| crystal | symmetry | system | theory | remark | result |
|---|---|---|---|---|---|
| reaction H2* → 2 H* on Al/Sc-terminated Al3Sc(111) precovered with 16.4 Al per nm² | - | lateral cell area: 1.16 nm² | harmonic transition-state theory on RPBE//rev-vdW-DF2 | the surface itself rearranges | log10 k_b (s⁻¹ per site, unit coverages) at 300 °C 0.6 |
| antipolar orthorhombic Pbca ZrO2 with a lanthanum cation fraction of 6.25% and a compensating oxygen-vacancy concentration of 1.56% of O sites | - | coherent with the (111) plane of the polar phase at +1% biaxial strain, in its own most stable orientation, one SQS supercell (Zr30La2O63) | r²SCAN | not checked against measurements | shortest lattice parameter of the pseudocubic cell 5.100 angstrom; intermediate pseudocubic lattice constant 5.157 angstrom; largest pseudocubic lattice parameter 5.321 angstrom |
| zinc-blende SiGe | F-43m | interstitial Co, an ordered alloy, charge 0, spin 3/2, about Td symmetry, nucleus: Si with 4 Ge at 2.40 Å, 7.21 Å from the atom with the most spin, mean of 4 alike | PBEsol on HSE06 geometries | not a gapped ground state in this method | Voronoi spin population of the atom 0.003 electrons |
| gaseous Te(OH)(OEt) | - | name: ethoxo(hydroxo)tellurium | G0W0@ωB97X-D3(BJ)//ωB97X-D3(BJ) | not checked against measurements | ionisation energy of occupied level 14, counted from the highest, degenerate levels grouped 24.1 eV; ionisation energy of occupied level 15, counted from the highest, degenerate levels grouped 30.9 eV |
| bare TiN(100) surface | - | C atom (bonded to 3 F, and to Ti of the surface) of intact adsorbed CF3, 0.86 nm⁻² coverage | r2SCAN+rVV10 | - | shortest C–F bond 1.35 angstrom; distance from C to its farthest bonded F neighbor 1.52 angstrom; interatomic distance of the C-Ti bond (adsorbate to substrate) 2.27 angstrom; height h above the top non-H atom of the adsorbate-free slab 2.1 angstrom |
| α-cristobalite SiO2(101) slab bearing 4.9 single silanols (≡Si-OH) per square nanometer of surface | - | band of the bend of CH bonded to two C and Ru (mixed with the C-C stretch of CH bonded to two C and Ru; the highest in wavenumber of 5 such; 2 modes per cell) at the reacting site before the step O-Ru(C5H5)* + H2O → O-Ru(OH)* + CpH (earlier: RuCp2 binds at O-H and loses Cp as CpH), A_cell = 1.6 nm² | PBEsol | not checked against measurements; rough, from few k-points | I_IR per cell (in-plane, x + y) 2.9 km/mol |
| monoclinic zirconium oxide | - | complex formed by a Nb-on-Zr substitution and a C-on-O substitution (Nb(Zr)–C(O)), charge -2, spin 1/2, on the O site with 4 Zr at a mean 2.21 Å, about C1 symmetry, nucleus: Zr with 7 O at 2.06 to 2.27 Å, 3.46 Å from the atom with the most spin | r2SCAN on HSE06 geometries | hardly checked against measurements for such a metal; the isotropic part is numerically unsure by about 3 MHz; the isotropic part lacks core polarization; in a test radical the isotropic part was over 25% off the all-electron value | isotropic ⁹¹Zr HFCC -5.10 MHz |
| outward migration of atomic oxygen at the silicon-terminated (10-12) surface of NbSi2 | - | absorbed O (up to 2.15 Å deep) to adsorbed, each in its lowest-energy site, 1.0 atoms/nm² | RPBE on rescaled rev-vdW-DF2 geometries | not checked against measurements; the saddle leads to a state with a displaced host atom | E_a (overall, without ZPE) 0.05 eV |
| AlN(10-10), with one NH2 on each top Al and one H on each top N | - | surface N atom (bonded to 3 Al, and to Al of the adsorbate; 1.7 Å below the adsorbate-free surface's top heavy atom) beside the adsorbed product of the step N-AlMe2* + N2H4 → N-AlMe(NHNH2)* + CH4 (earlier: AlMe3 monomer binds at N-H and loses Me as CH4), coverage 1.08 per nm² | HSE06 ΔSCF on r2SCAN+rVV10 geometries | its lab check passed, but had no case like this; the product may have lower forms | N 1s binding energy (referenced to the vacuum level of the adsorbate-free surface, calibrated to one measured line) 401.01 eV; N 1s binding energy shift relative to the substrate peak 0.07 eV |
| Al(C2H5)2Cl* → Al(C2H5)2* + Cl* on Al/Cu-terminated θ-CuAl2(101) | - | - | RPBE//rev-vdW-DF2 | - | activation barrier relative to the adsorbed reactant 0.11 eV; apparent activation energy relative to the gas-phase reactant -0.29 eV |
| tantalum diffusing through bulk rhodium | - | - | PBEsol | the same calculation in r2SCAN missed its lab check | overall diffusion activation energy (migration plus any defect formation) 4.05 eV |
| amorphous In-Ga-Zn oxide (In:Ga:Zn = 1:2:1) | - | Zn atom (bonded to 4 O; 2.90 Å from the defect) at interstitial H (charge -1; as H on metal; nearest metals Ga at 1.6 Å, Zn at 2.6 Å, Ga at 2.8 Å, Zn at 2.9 Å and In at 3.0 Å) | r²SCAN | not checked against measurements; a learned potential made the glass; usually not the lowest form at this charge; includes a lasting rearrangement of the glass; without the cell's charged background, about 0.2 eV higher per unit of positive charge; with the core hole its sign may differ | Zn 1s binding energy shift without final-state effects, relative to the Zn average in the defect-free film -0.19 eV; Zn 1s binding energy shift in the initial-state approximation, relative to the same atom without the defect 0.07 eV |
| the reaction Ru(C2H5)Cp(CO)2* → Ru(cyclo[CCHCHCHCH])(C2H5)(CO)2* + H* on Ru(10-15) precovered with 8.9 O per nm² | - | 1.69 nm² cell | RPBE//rev-vdW-DF2 | the layer rearranges into a higher form than its reference, and a lower one may exist; the layer has a lower arrangement that the search missed; the search may have missed a lower arrangement of the layer | activation barrier relative to the adsorbed reactant 0.93 eV |
| the reaction Mo((CH3)3CN)2(N(CH3)2)2* → Mo((CH3)3CN)2(N(CH3)2)* + N(CH3)2* on Mo(110) precovered with 4.6 CO per nm² | - | 1.75 nm² cell | harmonic transition-state theory on r2SCAN+rVV10//rev-vdW-DF2 | the same calculation in rev-vdW-DF2 missed its lab check on clean surfaces' barriers; any barrier to entering the layer is left out; may be too fast, as any rise to the separated fragments isn't counted | log10 of the reactive sticking coefficient at 300 °C, neglecting site blocking by the layer 0.0 |
| amorphous In-Zn oxide (In:Zn = 1:1) | - | O atom (bonded to 2 In and 1 Zn; 3.49 Å from the defect) at interstitial H (charge -1; as H on metal; nearest metals Zn at 1.6 Å, Zn at 1.6 Å, In at 2.9 Å, In at 2.9 Å and In at 3.2 Å) | HSE06 on r2SCAN geometries | such values missed their lab check; a learned potential made the glass; usually not the lowest form at this charge; includes a lasting rearrangement of the glass | ¹⁷O NMR quadrupolar coupling parameter C_Q 5.71 MHz |
| CuCl (110) | - | ligand transfer Cl* + Zn(CH3)2 → CH3* + ZnCl(CH3), which hands CH3 to a top Cu atom (originally bonded to 3 Cl), A = 1.60 nm² per surface cell | r2SCAN+rVV10 | the whole slab distorted, so it may not be the real surface | Bader charge of the reacting Cu atom in the activated complex 0.47 e; Bader charge of the reacting Cl atom in the activated complex -0.64 e; Bader charge of the reacting Zn atom in the activated complex 0.92 e; Bader charge of the reacting C atom in the activated complex -0.37 e |
| adsorbed CH3CHO on Al-terminated NiAl(100) | - | - | detailed balance with unit sticking on rev-vdW-DF2 | this method missed its lab check on binding energies | log10 k_des (s⁻¹) at 200 °C -7.5; log10 k_des (s⁻¹) at 300 °C -3.1; log10 k_des (s⁻¹) at 400 °C 0.0 |
| fluorine-passivated wurtzite ZnO(10-10) with 11.9 fluorine atoms per nm² | - | ligand transfer F* + CH3COCl → Cl* + CH3COF, which hands Cl to a top Zn atom (originally bonded to 4 F and 1 O), A = 1.34 nm² per surface cell | RPBE//r2SCAN+rVV10 | not checked against measurements; the surface is metastable, as it has a lower form | energy of the most strongly bound state found relative to the separated reactants -0.26 eV; ΔE_r from the lowest-energy bound state found to the separated products -0.27 eV |
| amorphous In-Ga-Zn oxide (In:Ga:Zn = 1:3:6) | - | Zn atom (bonded to 4 O; 2.94 Å from the defect) at interstitial H (charge +1; as a hydroxyl; nearest metals Zn at 2.4 Å, Zn at 2.4 Å, Zn at 2.5 Å, In at 2.8 Å and Ga at 2.8 Å) | r²SCAN | not checked against measurements; a learned potential made the glass; includes a lasting rearrangement of the glass; without the cell's charged background, about 0.2 eV higher per unit of positive charge; with the core hole its sign may differ | Zn 1s binding energy shift without final-state effects, relative to the Zn average in the defect-free film -0.04 eV; Zn 1s binding energy shift in the initial-state approximation, relative to the same atom without the defect -0.04 eV |
| ZnInGaO4 (IGZO) | #160 | Sn-on-In substitution (Sn(In)), ordered host, 1×10²⁰ defects per cm³ in charge state +1, excluding free-carrier scattering | HSE06 (partly with r2SCAN force constants) + T-matrix and Boltzmann transport | the same calculation in r2SCAN missed its lab check on dopants that give free carriers; the defect's scattering is probably a little low; the real, disordered material conducts heat much less well | average phonon-defect scattering rate at 0.5 THz 0.0030 ns⁻¹; average phonon-defect scattering rate at 1 THz 0.041 ns⁻¹; average phonon-defect scattering rate at 1.5 THz 0.18 ns⁻¹; average phonon-defect scattering rate at 2 THz 0.50 ns⁻¹ |
| α-aluminium oxide | - | Cl-on-O substitution (Cl(O)), total magnetization (μB): 1 for q = 0, 0 for q = -1 | DD-r2SCAN | one charge is never the lowest (negative U); such values missed their lab check | FWHM at 0 K of the luminescence from hole capture by a centre of charge -1 0.86 eV |
| amorphous indium-gallium oxide (1:5 In:Ga) | - | O atom (bonded to 3 Ga; 2.46 Å from the defect) at interstitial H (charge -1; as H on metal; nearest metals Ga at 1.6 Å, Ga at 1.7 Å, Ga at 2.7 Å, Ga at 3.1 Å and Ga at 3.1 Å) | r²SCAN | not checked against measurements; a learned potential made the glass; usually not the lowest form at this charge; without the cell's charged background, about 0.2 eV higher per unit of positive charge; with the core hole its sign may differ | O 1s binding energy shift without final-state effects, relative to the O average in the defect-free film -0.31 eV; O 1s binding energy shift in the initial-state approximation, relative to the same atom without the defect -0.20 eV |
| amorphous indium-zinc oxide (2:1 In:Zn) | - | Zn atom (bonded to 4 O at 1.88 to 1.99 Å), defect-free, melt-quenched sample 7 | r²SCAN | such values missed their lab check; a learned potential made the glass | ⁶⁷Zn quadrupolar coupling constant C_Q -21.6 MHz; asymmetry parameter η of the electric field gradient tensor 0.72 |
| amorphous In-Ga oxide (In:Ga = 2:1) | - | O atom (bonded to 1 In and 2 Ga; to 2 In and 2 Ga without the defect; 2.63 Å from the defect) at interstitial H (charge -1; as a hydroxyl; nearest metals In at 2.6 Å, In at 2.8 Å, In at 2.8 Å, In at 2.8 Å and Ga at 2.8 Å) | r²SCAN | not checked against measurements; a learned potential made the glass; metals trap two of the electrons, and in HSE06 such forms are almost never as stable as charge +1; includes a lasting rearrangement of the glass; without the cell's charged background, about 0.2 eV higher per unit of positive charge; with the core hole its sign may differ | O 1s binding energy shift without final-state effects, relative to the O average in the defect-free film -0.51 eV; O 1s binding energy shift in the initial-state approximation, relative to the same atom without the defect -0.32 eV |